| Formula | Symmetry | System | Theory | Remark | Result |
|---|---|---|---|---|---|
| MgZr2N | R3m, no. 160 | (11-20) surface, 4.9 Å film | HSE06 | - | computed VBM–CBM gap 0.00 eV |
| ordered CdS0.75Se0.25 | Pm, no. 6 | point defect V_S[0] (site 3 of 3), 32-atom cell, from the pure elements | rev-vdW-DF2 | doubtful: it includes the strain energy of another functional's geometry | defect formation enthalpy ΔHf 2.72 eV |
| CdZn3Se2Te2 | Cm, no. 8 | (010) surface, 10.5 Å film | PBEsol | - | ionization energy 5.43 eV |
| NaBH3 | P-1 | neutral B interstitial, 60-atom cell | LDA | - | net spin magnetization integrated over the cell 1 Bohr magnetons; highest spin moment of any atom 0.078 Bohr magnetons |